Relaxed structures from a DFT study of Ni on Ga's site at the Ga core of the Lomer edge dislocation in GaAs (F-43m)

They can include metastable forms and reference structures, such as a clean host or a free molecule. Learned potentials proposed many of the starting structures, and made any amorphous part.

The defect in the dipole's cell (As280Ga279Ni, charge -1, net moment 2 μB), relaxed in r2SCAN:
560
Lattice="19.9079 -20.1493 -2.0116 19.9108 20.1493 1.9971 0 0 16.0337" pbc="T T T"
Ga 19.948 -18.003 -0.007
As 22.04 -16.566 -0.008
As 18.071 -16.512 -0.008
Ga 24.426 -12.282 -0.009
Ga 20.436 -12.248 -0.008
Ga 16.543 -12.139 -0.006
Ga 12.63 -11.976 -0.005
As 26.505 -10.88 -0.01
As 18.529 -10.752 -0.006
As 22.45 -10.811 -0.009
As 10.615 -10.671 -0.004
As 14.637 -10.676 -0.006
Ga 8.639 -6.67 -0.003
Ga 12.606 -6.667 -0.005
Ga 16.502 -6.552 -0.006
Ga 20.36 -6.471 -0.008
Ga 24.37 -6.465 -0.01
Ga 28.464 -6.378 -0.011
Ga 32.581 -6.38 -0.012
As 10.62 -5.359 -0.004
As 6.731 -5.221 -0.003
As 14.506 -5.218 -0.005
As 18.361 -5.031 -0.007
As 22.315 -5.026 -0.008
As 26.353 -4.975 -0.01
As 34.694 -4.977 -0.012
As 30.524 -4.855 -0.011
Ga 9.422 -1.228 -0.004
Ga 11.868 -1.192 -0.005
Ga 5.565 -0.817 -0.001
Ni 15.565 -0.821 -0.004
Ga 1.545 -0.742 -0.001
Ga 19.63 -0.73 -0.008
Ga 23.711 -0.698 -0.009
Ga 37.325 -0.699 -0.014
Ga 27.811 -0.621 -0.01
Ga 33.233 -0.621 -0.012
As 16.148 -2.17 1.877
As 19.555 -19.405 1.997
Ga 18.289 -15.095 1.997
Ga 22.254 -15.141 1.996
As 20.325 -13.673 1.996
As 24.341 -13.736 1.995
As 16.474 -13.518 1.998
Ga 18.528 -9.356 1.998
Ga 22.45 -9.365 1.996
Ga 26.494 -9.391 1.995
Ga 30.522 -9.404 1.993
Ga 10.619 -9.327 2.001
Ga 14.628 -9.328 1.998
As 8.608 -8.014 2.001
As 12.626 -8.012 1.999
As 16.578 -7.929 1.997
As 20.47 -7.899 1.996
As 24.46 -7.927 1.994
As 28.509 -7.875 1.994
Ga 10.634 -4.018 1.995
Ga 6.857 -3.857 2
Ga 14.432 -3.823 1.982
Ga 18.135 -3.617 2.004
Ga 22.118 -3.59 1.994
Ga 26.214 -3.518 1.993
Ga 34.832 -3.521 1.992
Ga 30.521 -3.36 1.993
As 8.803 -2.506 1.997
As 12.456 -2.504 1.989
As 5.128 -2.211 2.002
As 20.042 -2.155 1.987
As 24.055 -2.119 1.994
As 36.994 -2.119 1.991
As 28.22 -2.024 1.993
As 32.829 -2.024 1.992
Ga 8.183 1.92 2.001
Ga 13.013 1.913 1.967
Ga 4.052 2.1 2.003
Ga 17.16 2.05 1.954
Ga 21.182 2.137 1.988
Ga 25.123 2.204 1.994
Ga 35.922 2.206 1.99
Ga 28.789 2.681 1.993
Ga 32.257 2.681 1.992
As 10.587 3.122 2.006
As 6.233 3.469 2.002
As 14.982 3.454 1.997
As 19.079 3.556 1.986
As 23.06 3.631 1.995
As 26.766 3.931 1.994
As 34.279 3.932 1.992
As 30.523 4.277 1.993
Ga 8.592 7.723 2.002
Ga 12.628 7.71 1.998
Ga 16.709 7.856 1.996
Ga 20.701 7.893 1.996
Ga 24.596 8.006 1.995
Ga 28.512 8.173 1.994
As 10.614 9.242 2
As 14.628 9.259 1.999
As 18.687 9.332 1.998
As 22.608 9.392 1.995
As 26.503 9.471 1.995
Ga 24.649 13.587 1.995
Ga 16.766 13.677 1.999
Ga 20.778 13.673 1.997
As 18.826 15.121 1.998
As 22.79 15.113 1.996
Ga 15.698 -0.859 3.934
Ga 19.95 -18.004 4.001
As 22.043 -16.566 4
As 18.072 -16.513 4.001
Ga 24.428 -12.283 4
Ga 20.437 -12.248 4.001
Ga 16.543 -12.14 4.003
Ga 12.63 -11.976 4.003
As 26.506 -10.881 4
As 18.529 -10.753 4.002
As 22.45 -10.812 4
As 10.615 -10.671 4.005
As 14.636 -10.676 4.002
Ga 8.64 -6.669 4.004
Ga 12.609 -6.659 3.996
Ga 16.498 -6.557 4.002
Ga 20.366 -6.476 4.001
Ga 24.372 -6.466 3.998
Ga 28.464 -6.378 3.998
Ga 32.581 -6.381 3.997
As 10.621 -5.355 4
As 6.732 -5.221 4.004
As 14.513 -5.205 3.988
As 18.361 -5.04 4
As 22.316 -5.026 3.998
As 26.354 -4.975 3.997
As 34.695 -4.977 3.996
As 30.524 -4.855 3.997
Ga 9.414 -1.232 4.001
Ga 11.851 -1.233 3.995
Ga 5.562 -0.818 4.007
Ga 19.686 -0.751 3.989
Ga 1.544 -0.742 4.008
Ga 23.722 -0.699 3.997
Ga 37.325 -0.699 3.995
Ga 27.814 -0.621 3.997
Ga 33.233 -0.621 3.996
As 7.755 0.531 4.004
As 13.497 0.533 3.975
As 3.679 0.694 4.008
As 17.554 0.687 3.991
As 21.582 0.739 3.997
As 25.619 0.816 3.999
As 35.43 0.817 3.994
As 29.279 1.342 3.998
As 31.768 1.343 3.997
Ga 10.6 4.637 4.006
Ga 6.397 4.911 4.007
Ga 14.829 4.897 3.993
Ga 18.876 4.986 3.99
Ga 22.847 5.048 3.998
Ga 26.678 5.305 3.998
Ga 34.37 5.306 3.996
Ga 30.524 5.578 3.997
As 8.571 6.222 4.008
As 12.646 6.208 4.004
As 16.792 6.404 4.001
As 20.805 6.464 3.997
As 24.661 6.628 3.999
As 28.514 6.837 3.998
As 32.534 6.837 3.996
Ga 14.641 10.749 4.003
Ga 18.689 10.778 4.002
Ga 22.613 10.787 4
Ga 26.518 10.818 3.999
As 16.678 12.216 4.003
As 20.672 12.248 4.001
As 24.565 12.217 3.999
As 12.63 12.271 4.004
Ga 22.99 16.527 4.001
Ga 19.016 16.553 4.002
As 21.098 18.001 4.001
As 19.556 -19.406 6.005
Ga 18.289 -15.095 6.005
Ga 22.256 -15.142 6.004
As 20.326 -13.673 6.005
As 24.345 -13.738 6.003
As 16.474 -13.519 6.007
Ga 18.527 -9.358 6.006
Ga 22.451 -9.367 6.005
Ga 26.494 -9.391 6.002
Ga 10.62 -9.324 6.007
Ga 14.625 -9.329 6.007
As 8.608 -8.013 6.008
As 12.628 -8.006 6.003
As 16.576 -7.931 6.005
As 20.47 -7.901 6.006
As 24.46 -7.927 6.003
As 28.509 -7.876 6.002
Ga 10.622 -4.024 6.006
Ga 6.853 -3.859 6.008
Ga 14.395 -3.861 6.003
Ga 18.158 -3.629 6.002
Ga 22.124 -3.596 6.002
Ga 26.215 -3.519 6.002
Ga 34.831 -3.521 6
Ga 30.522 -3.362 6.001
As 8.797 -2.506 6.006
As 12.447 -2.51 6.004
As 5.125 -2.212 6.011
As 16.116 -2.211 5.989
As 20.047 -2.15 6.002
As 24.055 -2.119 6.003
As 36.993 -2.119 5.999
As 28.22 -2.024 6.002
As 32.828 -2.025 6
Ga 8.19 1.912 6.009
Ga 13.066 1.89 5.991
Ga 4.055 2.098 6.012
Ga 17.179 2.081 5.997
Ga 21.189 2.138 6.001
Ga 25.127 2.204 6.004
Ga 35.923 2.206 5.999
Ga 28.79 2.681 6.002
Ga 32.257 2.681 6.001
As 10.615 3.104 6.006
As 6.24 3.466 6.01
As 14.996 3.462 6.003
As 19.095 3.575 6.003
As 23.065 3.633 6.004
As 26.768 3.932 6.003
As 34.28 3.932 6
As 30.524 4.277 6.001
Ga 8.593 7.721 6.011
Ga 12.631 7.71 6.007
Ga 16.71 7.856 6.005
Ga 20.7 7.89 6.002
Ga 24.596 8.006 6.003
Ga 28.512 8.172 6.003
As 10.615 9.241 6.009
As 14.629 9.259 6.007
As 18.688 9.332 6.006
As 22.607 9.391 6.003
As 26.503 9.471 6.003
Ga 24.65 13.587 6.003
Ga 16.766 13.677 6.007
Ga 20.778 13.673 6.005
As 18.826 15.12 6.006
As 22.79 15.112 6.004
Ga 19.95 -18.004 8.01
As 22.043 -16.567 8.008
As 18.072 -16.513 8.009
Ga 24.428 -12.284 8.007
Ga 20.436 -12.249 8.009
Ga 16.542 -12.139 8.011
Ga 12.629 -11.976 8.012
As 26.506 -10.881 8.005
As 18.529 -10.753 8.01
As 22.451 -10.814 8.007
As 10.617 -10.666 8.013
As 14.635 -10.676 8.011
Ga 8.638 -6.67 8.014
Ga 12.602 -6.668 8.012
Ga 16.498 -6.562 8.011
Ga 20.365 -6.475 8.009
Ga 24.372 -6.467 8.007
Ga 28.464 -6.379 8.006
Ga 32.581 -6.381 8.005
As 10.618 -5.356 8.013
As 6.731 -5.221 8.013
As 14.507 -5.219 8.012
As 18.356 -5.037 8.01
As 22.316 -5.027 8.008
As 26.354 -4.975 8.006
As 34.694 -4.978 8.004
As 30.524 -4.856 8.005
Ga 9.408 -1.235 8.013
Ga 11.843 -1.241 8.013
Ga 5.561 -0.82 8.015
Ga 15.685 -0.833 8.01
Ga 19.69 -0.75 8.009
Ga 1.544 -0.742 8.016
Ga 23.724 -0.701 8.008
Ga 37.325 -0.699 8.003
Ga 27.815 -0.622 8.006
Ga 33.232 -0.621 8.005
As 7.755 0.531 8.014
As 13.49 0.526 8.011
As 3.68 0.694 8.016
As 17.557 0.689 8.009
As 21.584 0.741 8.009
As 25.62 0.816 8.008
As 35.43 0.816 8.003
As 29.28 1.342 8.006
As 31.768 1.343 8.005
Ga 10.614 4.624 8.013
Ga 6.402 4.909 8.014
Ga 14.832 4.897 8.011
Ga 18.883 4.997 8.01
Ga 22.849 5.049 8.009
Ga 26.679 5.306 8.007
Ga 34.371 5.306 8.005
Ga 30.525 5.578 8.006
As 8.579 6.214 8.013
As 12.65 6.206 8.012
As 16.794 6.405 8.011
As 20.811 6.47 8.01
As 24.663 6.629 8.008
As 28.516 6.838 8.007
As 32.534 6.838 8.005
Ga 10.614 10.745 8.013
Ga 14.642 10.749 8.012
Ga 18.689 10.777 8.011
Ga 22.612 10.785 8.008
Ga 26.518 10.818 8.007
As 16.679 12.216 8.011
As 20.672 12.248 8.009
As 24.564 12.215 8.007
As 12.63 12.271 8.012
Ga 22.988 16.526 8.009
Ga 19.015 16.552 8.01
As 21.096 18.001 8.009
As 19.555 -19.406 10.014
Ga 18.289 -15.095 10.014
Ga 22.254 -15.142 10.013
As 20.325 -13.673 10.013
As 24.342 -13.737 10.011
As 16.473 -13.519 10.015
Ga 18.527 -9.358 10.015
Ga 22.451 -9.367 10.011
Ga 26.495 -9.392 10.01
Ga 10.621 -9.323 10.019
Ga 14.626 -9.329 10.015
As 8.609 -8.012 10.019
As 12.628 -8.005 10.021
As 16.576 -7.93 10.016
As 20.47 -7.901 10.013
As 24.46 -7.928 10.011
As 28.509 -7.876 10.01
Ga 10.622 -4.024 10.02
Ga 6.853 -3.859 10.018
Ga 14.396 -3.861 10.021
Ga 18.158 -3.629 10.018
Ga 22.124 -3.596 10.014
Ga 26.215 -3.52 10.011
Ga 34.831 -3.522 10.009
Ga 30.522 -3.362 10.01
As 8.797 -2.506 10.019
As 12.447 -2.51 10.021
As 5.125 -2.212 10.02
As 16.116 -2.211 10.032
As 20.047 -2.15 10.017
As 24.055 -2.119 10.013
As 36.993 -2.119 10.007
As 28.22 -2.024 10.011
As 32.828 -2.025 10.009
Ga 8.19 1.912 10.02
Ga 13.066 1.89 10.031
Ga 4.055 2.098 10.021
Ga 17.179 2.081 10.022
Ga 21.189 2.138 10.016
Ga 25.126 2.204 10.013
Ga 35.923 2.205 10.007
Ga 28.79 2.681 10.011
Ga 32.257 2.68 10.009
As 10.615 3.104 10.02
As 6.24 3.466 10.019
As 14.996 3.462 10.018
As 19.095 3.575 10.016
As 23.065 3.633 10.014
As 26.768 3.932 10.011
As 34.28 3.931 10.009
As 30.524 4.277 10.01
Ga 8.593 7.721 10.015
Ga 12.631 7.71 10.017
Ga 16.711 7.856 10.017
Ga 20.7 7.89 10.017
Ga 24.597 8.007 10.012
Ga 28.514 8.175 10.011
As 10.615 9.241 10.016
As 14.63 9.259 10.016
As 18.688 9.332 10.015
As 22.608 9.391 10.014
As 26.504 9.472 10.012
Ga 24.649 13.586 10.011
Ga 16.766 13.677 10.016
Ga 20.777 13.672 10.014
As 18.825 15.12 10.014
As 22.789 15.112 10.013
Ga 19.948 -18.003 12.018
As 22.04 -16.566 12.017
As 18.071 -16.513 12.018
Ga 24.427 -12.283 12.015
Ga 20.436 -12.248 12.017
Ga 16.543 -12.14 12.019
Ga 12.63 -11.976 12.02
As 26.505 -10.88 12.014
As 18.529 -10.753 12.019
As 22.45 -10.812 12.016
As 10.615 -10.671 12.021
As 14.636 -10.676 12.02
Ga 8.64 -6.669 12.024
Ga 12.61 -6.659 12.027
Ga 16.498 -6.557 12.02
Ga 20.366 -6.476 12.016
Ga 24.372 -6.467 12.015
Ga 28.464 -6.378 12.014
Ga 32.581 -6.381 12.013
As 10.621 -5.355 12.025
As 6.732 -5.22 12.023
As 14.513 -5.205 12.035
As 18.361 -5.04 12.021
As 22.317 -5.027 12.018
As 26.354 -4.975 12.015
As 34.694 -4.977 12.013
As 30.524 -4.856 12.014
Ga 9.414 -1.232 12.024
Ga 11.851 -1.233 12.03
Ga 5.562 -0.818 12.024
Ga 19.686 -0.751 12.029
Ga 1.544 -0.742 12.025
Ga 23.721 -0.699 12.018
Ga 37.325 -0.699 12.012
Ga 27.814 -0.621 12.015
Ga 33.233 -0.621 12.013
As 7.755 0.531 12.025
As 13.496 0.534 12.047
As 3.68 0.694 12.025
As 17.554 0.687 12.027
As 21.582 0.739 12.02
As 25.619 0.815 12.017
As 35.43 0.816 12.011
As 29.279 1.342 12.015
As 31.768 1.343 12.014
Ga 10.6 4.637 12.019
Ga 6.398 4.91 12.022
Ga 14.829 4.897 12.029
Ga 18.876 4.986 12.03
Ga 22.847 5.048 12.02
Ga 26.678 5.306 12.015
Ga 34.37 5.306 12.013
Ga 30.524 5.578 12.014
As 8.571 6.221 12.018
As 12.646 6.208 12.021
As 16.793 6.404 12.021
As 20.805 6.464 12.022
As 24.661 6.628 12.016
As 28.515 6.838 12.014
As 32.533 6.837 12.013
Ga 10.614 10.745 12.021
Ga 14.641 10.749 12.021
Ga 18.689 10.778 12.02
Ga 22.614 10.788 12.017
Ga 26.519 10.819 12.016
As 16.678 12.216 12.02
As 20.672 12.248 12.018
As 24.565 12.217 12.016
As 12.63 12.271 12.021
Ga 22.988 16.526 12.018
Ga 19.015 16.552 12.019
As 21.096 18.001 12.018
Ga 15.698 -0.858 12.087
As 19.555 -19.406 14.022
Ga 18.288 -15.095 14.022
Ga 22.253 -15.141 14.021
As 20.325 -13.672 14.022
As 24.34 -13.736 14.02
As 16.473 -13.518 14.023
Ga 18.527 -9.356 14.022
Ga 22.45 -9.365 14.02
Ga 26.494 -9.391 14.019
Ga 30.521 -9.404 14.018
Ga 10.619 -9.327 14.025
Ga 14.628 -9.328 14.024
As 8.608 -8.014 14.027
As 12.626 -8.012 14.025
As 16.578 -7.929 14.025
As 20.47 -7.899 14.022
As 24.46 -7.927 14.02
As 28.509 -7.875 14.019
Ga 10.634 -4.019 14.03
Ga 6.857 -3.857 14.027
Ga 14.433 -3.822 14.042
Ga 18.134 -3.616 14.017
Ga 22.118 -3.591 14.021
Ga 26.214 -3.518 14.02
Ga 34.831 -3.521 14.017
Ga 30.521 -3.361 14.018
As 8.804 -2.506 14.028
As 12.456 -2.504 14.036
As 5.128 -2.211 14.029
As 20.042 -2.155 14.032
As 24.055 -2.119 14.022
As 36.994 -2.119 14.016
As 28.22 -2.024 14.02
As 32.829 -2.024 14.017
Ga 8.183 1.92 14.028
Ga 4.052 2.099 14.029
Ga 21.182 2.137 14.029
Ga 25.123 2.204 14.022
Ga 35.922 2.206 14.015
Ga 28.789 2.681 14.019
Ga 32.256 2.681 14.018
As 10.587 3.123 14.019
As 6.233 3.469 14.027
As 14.982 3.454 14.024
As 19.079 3.556 14.034
As 23.06 3.631 14.023
As 26.766 3.932 14.019
As 34.279 3.932 14.017
As 30.523 4.277 14.018
Ga 8.592 7.722 14.025
Ga 12.628 7.71 14.026
Ga 16.709 7.856 14.025
Ga 20.701 7.893 14.023
Ga 24.596 8.007 14.02
Ga 28.512 8.173 14.019
As 10.614 9.242 14.025
As 14.628 9.259 14.025
As 18.687 9.332 14.023
As 22.608 9.393 14.021
As 26.503 9.471 14.02
Ga 24.65 13.588 14.021
Ga 16.766 13.677 14.024
Ga 20.778 13.673 14.022
As 18.826 15.121 14.023
As 22.79 15.113 14.022
As 16.148 -2.167 14.145
Ga 13.011 1.915 14.053
Ga 17.16 2.05 14.065
As 7.757 0.533 16.032
As 13.511 0.574 16.026
As 17.429 0.57 16.026
As 3.68 0.694 16.033
As 21.562 0.727 16.025
As 25.613 0.814 16.025
As 35.43 0.817 16.02
As 29.278 1.342 16.023
As 31.767 1.343 16.022
Ga 10.596 4.637 16.03
Ga 6.396 4.912 16.031
Ga 14.827 4.892 16.028
Ga 18.881 4.993 16.026
Ga 22.848 5.049 16.026
Ga 26.678 5.306 16.023
Ga 34.37 5.306 16.021
Ga 30.524 5.578 16.022
As 8.569 6.223 16.03
As 12.645 6.207 16.029
As 16.791 6.403 16.028
As 20.808 6.469 16.026
As 24.662 6.628 16.024
As 28.515 6.837 16.023
As 32.534 6.837 16.022
Ga 14.641 10.749 16.028
Ga 18.689 10.778 16.027
Ga 22.613 10.787 16.025
Ga 26.518 10.818 16.024
As 16.678 12.216 16.028
As 20.672 12.248 16.026
As 24.565 12.217 16.024
As 12.629 12.271 16.029
Ga 22.99 16.527 16.026
Ga 19.016 16.553 16.027
As 21.098 18.001 16.026
